LAK on r2SCAN geometries predicts that an O atom (neighbours Ga at 1.82 Å (which has 4 O), Ga at 1.94 Å (3 O), Ga at 1.96 Å (5 O); 2.8 Å from the defect) at an O vacancy (charge 0; the missing O was bonded to 3 Ga; nearest metals Ga at 1.5 Å, Ga at 1.7 Å, Ga at 2.7 Å, Zn at 3.1 Å and Zn at 3.2 Å) in amorphous Ga-Zn-O with Ga:Zn = 1:1 (remark: such values missed their lab check; a learned potential made the glass) has a ¹⁷O QCC (C_Q) of 5.67 MHz and an asymmetry parameter η of the electric field gradient tensor of 0.42.
r2SCAN with semicore states predicts that an O atom (bonded to 2 In and 1 Ga at 1.83 to 2.14 Å) in underdense amorphous InGaZnO4 of density 5.24 g/cm³ (pristine, quenched model 4) (remark: such values missed their lab check; a learned potential made the glass) has a ¹⁷O QCC (C_Q) of 5.31 MHz.